First-principles data

TiGaAl<sub>3</sub>O<sub>8</sub> in Cm, #8 / DFT-HSE06 / highest Γ-point phonon frequency of the simulation cell: 892.7 cm-1 / enthalpy of mixing ΔH<sub>mix</sub> from the C2/m end members Ga<sub>4</sub>TiO<sub>8</sub> and Al<sub>4</sub>TiO<sub>8</sub>: 7.418 meV/atom
nickelous oxide in R-3m, #166, -1.5% strain applied along the [11-20] axis / rigid-ion Morse (force field) / highest Γ-point phonon frequency of the simulation cell: 728.7 cm-1 / E(ε) − E(0): 1.973 meV/atom / applied uniaxial stress (σ > 0 for tension): -4.593 GPa
CdZnAl2In2O8 in Cm / SevenNet-l3i5 (machine-learned potential) / highest Γ-point phonon frequency of the simulation cell: 694.1 cm-1 / enthalpy of mixing ΔH<sub>mix</sub> from the R3m end members CdZnIn<sub>4</sub>O<sub>8</sub> and CdZnAl<sub>4</sub>O<sub>8</sub>: 71.99 meV/atom
Mg2SnGeO6 in C2/m / DFT-r2SCAN / highest Γ-point phonon frequency of the simulation cell: 715.0 cm-1
In2BiSbS2 in Cm / rVV10 / highest Γ-point phonon frequency of the simulation cell: 254.8 cm-1 / enthalpy of mixing ΔH<sub>mix</sub> from the C2/m end members InSbS and InBiS: 0.474 meV/atom
MgCaC<sub>4</sub> in Cmmm, #65 / DFT-PBEsol / highest Γ-point phonon frequency of the simulation cell: 1948 cm-1
ordered Mo<sub>0.5</sub>W<sub>0.5</sub>Se<sub>1.75</sub>S<sub>0.25</sub> in Cm, #8 / rVV10 / highest Γ-point phonon frequency of the simulation cell: 384.3 cm-1 / enthalpy of mixing ΔH<sub>mix</sub> from the P-6m2 end members MoWSe<sub>4</sub> and MoWS<sub>4</sub>: 5.780 meV/atom
CaBa<sub>2</sub>B<sub>2</sub>Se<sub>6</sub> in C2/m, #12 / DFT-HSE06 / highest Γ-point phonon frequency of the simulation cell: 754.7 cm-1